Compound, Method, Remark, Reaction energy for separately adsorbed reactants and products [eV]
the reaction RuO3(OH)* → RuO4* + H* on Ru(10-15), rev-vdW-DF2, this method puts whole depositions too far uphill, -0.13